{"formula": "BiBr₂I₄Li₂Tl", "sg": "P1", "xc": "optB88-vdW", "calculated minimum direct band gap [eV]": 2.530}